Calculated properties

r2SCAN meta-GGA gives a (010)-oriented KGeF₂Cl surface (P2₁/m) (film 8.8 angstroms in thickness) an electron affinity of 2.18 eV.

DFT (PBEsol) predicts that Ca₂YGa₆ (P6/mmm) has a density of 5.226 g/cm³ and a mean distance to the nearest neighbour of 2.715 Å.

r2SCAN+SOC predicts that a neutral H interstitial in Zr₆ZnSb₂ (P31m) (supercell size: 27 atoms, reference: pure elements) (remark: doubtful: it includes the strain energy of another functional's geometry) has a defect formation energy of -0.76 eV.

DFT (PBEsol) gives Ti-site Mo in TiNi₄Cu (F4̄3m) (sublattice concentration 1/4) a substitution energy of 1.72 eV.